Calculated properties

m-zirconia, ruthenium-on-zirconium substitution, charge +2, spin 1, about C1 symmetry, nucleus: Zr with 7 O at 2.04 to 2.27 Å, 3.45 Å from the atom with the most spin
functional: PBEsol on HSE06 geometries
remark: not checked against measurements; the ground state is unsure
⁹¹Zr nuclear quadrupole coupling constant (NQCC): -27.4 MHz